SiH₄* → SiH₃* + H* step on Ni/Si-terminated NiSi(111) carrying 1.3 preadsorbed N,N'-diisopropylacetamidinate (iPr-amd) ligands per nm², 1.54 nm² cell, iPr-amd: N,N'-diisopropylacetamidinate; optB88-vdW//rev-vdW-DF2 (remark: the same calculation in rev-vdW-DF2 missed its lab check on clean surfaces' barriers; no saddle was found on the path); peak energy of the proposed pathway relative to the adsorbed products at infinite separation: 1.31 eV
unmodified copper (100), ordered monolayer of the thiol C11H25NS (R-SH → RS* + ½ H2, R = 11-aminoundecyl), coverage 5.26 molecules nm⁻², 2 per surface cell; optB88-vdW on rev-vdW-DF2 geometries (remark: not checked against measurements; without the metal adatoms that real thiolates bind); average reaction energy per adsorbate (uncoated surface and gas as reference, negative = favourable): -2.76 eV
F-43m ZnTe host with chlorine incorporated at 1.56% of the tellurium lattice positions (2.8×10²⁰ cm⁻³), regular array of uncharged dopant atoms, r2SCAN+rVV10-optimized cell of the undoped host, spin-orbit effects omitted; TASK on r2SCAN geometries (remark: not checked against measurements); VBM energy of the doped crystal relative to the pristine VBM, after alignment at the host cores: -0.035 eV; remaining spectral weight at the top of the valence band: 97 %; Cl character at the top of the valence band: 0.2 %; conduction-band shift ΔEc relative to the undoped crystal, aligned at the host cores: -0.247 eV; unfolded spectral weight of the conduction band minimum: 54 %; Cl contribution to the conduction band minimum: 3.8 %
amorphous indium zinc oxide with an atomic In:Zn ratio of 1:5, O atom (neighbours Zn at 1.90 Å (which has 3 O), Zn at 1.98 Å (4 O), Zn at 2.02 Å (4 O), In at 2.44 Å (6 O); 2.45 Å from the defect) at an O vacancy (charge +2; the missing O was bonded to 4 Zn; nearest metals Zn at 2.0 Å, Zn at 2.1 Å, Zn at 2.3 Å, Zn at 2.5 Å and Zn at 3.3 Å); r2SCAN with half a core hole (remark: such values missed their lab check; a learned potential made the glass; includes a lasting rearrangement of the glass); O K-edge absorption onset shift relative to the same atom without the defect: -0.42 eV; ΔE_centroid (O K-edge XAS, relative to the same atom without the defect): 0.19 eV
monoclinic HfO₂(1̄11) bearing 2.3 terminal OH and 2.3 bridging OH per nm² (hydroxylated), reaction OH* + HCOOH → O2CH* + H2O (surface group's replacement), 1.31 nm² surface cell; r2SCAN+rVV10; change in outward dipole moment per cell from the pre-reaction to the post-reaction surface (any gaseous product removed): 0.14 e Å
amorphous indium zinc oxide with an atomic In:Zn ratio of 5:1, Zn atom (bonded to 4 O; to 5 O without the defect; 3.13 Å from the defect) at an O vacancy (charge 0; the missing O was bonded to 4 In; nearest metals In at 1.9 Å, In at 2.3 Å, In at 2.5 Å, In at 2.7 Å and Zn at 3.1 Å); DFT (r2SCAN) (remark: not checked against measurements; a learned potential made the glass; it may ionize in a larger cell; with the core hole its sign may differ); Zn 1s binding energy shift in the initial-state approximation, relative to the Zn mean in the pristine film: 0.19 eV; ΔEB(Zn 1s, initial state) with respect to the same site in the defect-free cell: -0.05 eV
[Mn(H₂PO₄)₂(H₂O)₄](aq), octahedral, sextet, ligand bound by 2 phosphoryl O, protonated at phosphoryl O ×4; ligand, in any protonation state: phosphate; B3LYP-D4/C-PCM with no outer waters; highest harmonic frequency: 3831 cm-1
4H-polytype SiC(0001) with every topmost Si atom bearing one OH, ordered monolayer of the silanetriol C6H7F9O3Si (O-H* + R-Si(OH)3 → O-Si(OH)2R* + H2O, R = 1H,1H,2H,2H-perfluorohexyl), coverage 2.44 molecules nm⁻², 1 per surface cell; BEEF-vdW on rev-vdW-DF2 geometries (remark: not checked against measurements; on the hexagonally stacked one of this polytype's two terraces; the silanes aren't cross-linked); average reaction energy per adsorbate (uncoated surface and gas as reference, negative = favourable): -0.68 eV
In₂O₃ in the amorphous phase, H atom (of a hydroxyl; nearest O at 0.971 and 2.04 Å; its O has In at 2.24 Å (which has 5 O), In at 2.33 Å (6 O), In at 2.34 Å (6 O)) at interstitial H (charge -1; as a hydroxyl; nearest metals In at 2.5 Å, In at 2.6 Å, In at 2.6 Å, In at 2.7 Å and In at 3.0 Å); DFT (r2SCAN) (remark: such values missed their lab check, which had only other elements; a learned potential made the glass; it may ionize in a larger cell; metals trap two of the electrons, and in HSE06 such forms are almost never as stable as charge +1; includes a lasting rearrangement of the glass); ²H NMR quadrupolar coupling parameter C_Q: 0.284 MHz; quadrupolar asymmetry parameter ηQ: 0.03
molecular N₂ trapped interstitially in an amorphous In/Ga/Zn oxide, In:Ga:Zn = 5:1:6, located by a void, where at net charge 0 it sits as N₂ in molecular form, one N free of metal bonds and the other forming a 2.44 Å Zn–N bond, electron chemical potential at the CBM, referred to gaseous N₂; DFT (r2SCAN) (remark: a learned potential made the glass; not checked against measurements; without dispersion; one site in one model; includes a lasting rearrangement of the glass); formation energy in charge state 0: 1.10 eV
gas-phase reaction HfI₄ + HCOOH → Hf(HCOO)I₃ + HI; collision-limit rate theory on ωB97M-V//ωB97X-D3(BJ) (remark: this method missed its lab check on rates; no saddle was found, and the real rate may be far lower; a second search found a slower path, over a saddle); log10 of an upper limit on the rate constant (cm³ molecule⁻¹ s⁻¹) at 100 °C in the high-pressure limit: -9.5; log10 of an upper limit on the rate constant (cm³ molecule⁻¹ s⁻¹) at 200 °C in the high-pressure limit: -9.4; log10 of an upper limit on the rate constant (cm³ molecule⁻¹ s⁻¹) at 300 °C in the high-pressure limit: -9.4; log10 of an upper limit on the rate constant (cm³ molecule⁻¹ s⁻¹) at 400 °C in the high-pressure limit: -9.4
3C-gallium phosphide, H-H pair (Hᵢ–Hᵢ), charge 0, D2d symmetry, local vibrational mode: the 3rd highest of 3, mainly a rattling of the whole H2 molecule; PBEsol at r2SCAN's lattice; harmonic vibrational frequency (64-site supercell, single k-point): 646 cm-1
GeSe₂ glass, reaction Se-Se + H2 → Se-H + H-Se of one molecule with one Se-Se bond, at one 2.31 Å bond picked for a low transition state and for a low product, with the attacked Se bonded to 1 Se and 1 Ge, and the leaving Se to 1 Se and 1 Ge at an angle of 100° to the bond, at the transition state; r2SCAN+rVV10 (remark: a learned potential made the glass; other bonds change too; the highest of 2 saddles; a higher saddle may lie on the way); imaginary frequency ν‡ with the rest of the glass network frozen: 102 cm-1; d(Se_attacked–Se_leaving): 4.66 Å; distance of the molecule's attacking hydrogen atom from the attacked selenium atom: 1.94 Å; interatomic distance between the reacting molecule's attacking H and the migrating H: 0.88 Å; separation between the departing selenium and the hydrogen being transferred: 1.91 Å
the aqueous equilibrium [Fe(CN)2(H2O)4]⁺ + CN⁻ ⇌ [Fe(CN)3(H2O)3] + H2O, ligand, in any protonation state: cyanide; ωB97M-V/SMD//B3LYP-D4 with 12 explicit outer waters (remark: this method missed its lab check; the method's mean absolute error on like measurements is 2.5 log units); binding constant expressed as log10 K at 25 °C: 10.1
aqueous reaction HF + H16GeSi9 (SMILES [SiH2]1[SiH]2[SiH2][SiH]3[SiH2][SiH]1[SiH2][GeH]([SiH2]2)[SiH2]3) → H17FGeSi9 (SMILES F[SiH2][SiH]1[SiH2][SiH]2[SiH2][GeH2][SiH2][SiH]([SiH2]1)[SiH2]2), 1 molar in pure water, molecules treated as undissociated, explicit solvent omitted; r2SCAN-D4/SMD//B3LYP-D4 (remark: checked against only a few measurements; the continuum hydrates HF too weakly); reaction Gibbs energy ΔrG at 25 °C: -42.2 kJ/mol
SrHfO₃ perovskite with 2 Na on Sr sites and 1 oxygen vacancy per 8 f.u., lowest-energy ordering sampled, stress-free Pm structure, pseudocubic axes labeled so that a ≤ b ≤ c; r2SCAN+rVV10 (remark: not checked against measurements; includes local shifts around the defects); mean Hf polar displacement along the a axis: 0.018 Å; mean polar displacement Δ_Hf along b: 0.007 Å; mean polar off-centring of hafnium along the c axis: 0.000 Å; ionic polarization calculated from formal charges: 4.6 μC cm⁻²